First-principles data

clean (110) facet of W, reaction [C2H3O2]* + WF6 → F* + [C2H3O2]WF5* at a full inhibitor layer of acetic acid (bound by AcOH → C2H3O2* + ½ H2; 7.4 per nm²), less one molecule per cell,, in-plane cell area 1.48 nm², pressure of the gas 10 Pa; transition-state theory on rev-vdW-DF2//r2SCAN+rVV10 (remark: not checked against measurements; a higher saddle may lie on the way; an unconfirmed saddle; the adsorbed precursor is ionized, so this holds only at about one per cell; with estimated vibrations); Arrhenius activation energy of the reaction from the adsorbed state (400 °C): 3.04 eV; log10 of the rate constant of the reaction from the adsorbed state in s⁻¹ (400 °C): -11.7; log10 of the forward rate per site in s⁻¹, ignoring the reverse reaction (400 °C): -16.8